Sr$_{4}$Mg$_{2}$WTeO$_{12}$ (120) surface (#2)
functional: r²SCAN+rVV10
E$_{vac}$ − E$_{VBM}$: 6.2 eV

ordered CuGaTe$_{1.5}$S$_{0.5}$ (#5)
functional: DD-r²SCANH with spin-orbit coupling
DD-r2SCANH minimum direct gap minus fundamental gap: 0.00 eV

Pt$_{5}$Ag$_{10}$Sn (#166)
functional: r²SCAN
formation energy from the elements: -0.1 eV per atom

AuHf$_{18}$Sn$_{5}$O$_{48}$ (#3)
functional: r²SCAN
density ρ: 9.04 g/cm³
signed distance to the hull of all other phases (positive above): 57 meV atom⁻¹
E$_{coh}$ per atom: 6.95 eV per atom
Fermi-level density of states: 0.00 per eV per atom

CaMgW$_{2}$O$_{8}$ (#12)
functional: HSE
net spin moment: 0.0 μB per atom

Cu$_{2}$Ga$_{4}$O$_{7}$ (#12)
functional: r²SCAN+U+rVV10
bulk elastic modulus: 179 GPa

CaNiO$_{3}$ (#182)
functional: r²SCAN
V/N: 12 A^3/atom

ScTi$_{3}$C$_{4}$ (#166)
functional: r²SCAN
net spin moment: 0.0 μB per atom

CaZrO3 (R-3), (0001) surface, slab: large
functional: the study of adsorption in HSE06 (starting from r²SCAN's structures)
HSE06-calculated fluorine adsorption energy ΔE_F: 1.67 eV

Na$_{2}$CuZnAl$_{3}$Si$_{2}$ (#44)
functional: r²SCAN
signed distance to the hull of all other phases (positive above): 24 meV atom⁻¹
Fermi-level density of states: 0.17 per eV per atom

Mg3Co (P63cm), (11-22) surface
functional: r²SCAN
surface energy: 0.9 J/m^2

Cu$_{5}$AuGa$_{2}$Al$_{4}$O$_{12}$ (#10)
functional: HSEsol
V/N: 10 A^3/atom

Sc$_{2}$TeO$_{6}$ (scandium tellurate) (#150)
functional: r²SCAN
net spin moment: 0.0 μB per atom

MgScInS4 (Imma)
functional: r²SCAN+rVV10
formation energy from the elements: -1.5 eV per atom

Mn2Pd5Sn (Pbam)
functional: r²SCAN
V/N: 16 A^3/atom

ErCa3LiO5 (C2)
functional: HSE
remark: 4f levels left out
calculated minimum vertical gap between the valence and conduction bands: 5.54 eV

La$_{5}$AlS$_{4}$ (#87)
functional: GGA-PBEsol
formation energy from the elements: -1.8 eV per atom

CmC6 (Cmcm)
functional: r²SCAN
average surface energy of the equilibrium crystal shape: 1.17 J/m^2
percentage area of the main crystallographic form in the equilibrium habit: 42 %
flatness of the crystal's equilibrium form: 2.57
Wulff shape elongation: 1.39
sphericity of the Wulff shape: 0.76
formation energy ΔE$_{f}$ for a 5 nm crystallite: 0.110 eV per atom

HfTaN3 (Ibca)
functional: r²SCAN
formation energy from the elements: -1.6 eV per atom

Mn11RhSe12 (C2/m)
functional: r²SCAN
highest magnetic moment on any atom: 4.31 Bohr magnetons
μ$_{0M}$: 0.10 T
lowest energy among non-FM spin configurations, referenced to FM: -162 meV per magnetic atom

Nb$_{5}$Ge$_{3}$B (#62)
functional: r²SCAN
density ρ: 8.15 g/cm³
signed distance to the hull of all other phases (positive above): 152 meV atom⁻¹
E$_{coh}$ per atom: 6.03 eV per atom
Fermi-level density of states: 0.40 per eV per atom

ordered Li$_{3}$Rh$_{2}$Pt$_{4}$Ge$_{1.5}$Si$_{1.5}$ (#12)
functional: r²SCAN
V/N: 13 A^3/atom

Ru$_{2}$PtGa$_{3}$ (#65)
functional: r²SCAN
V/N: 14 A^3/atom

CaSc$_{7}$V$_{7}$O$_{28}$(SO$_{4}$) (#8)
functional: HSE
density ρ: 3.69 g/cm³
signed distance to the hull of all other phases (positive above): 17 meV atom⁻¹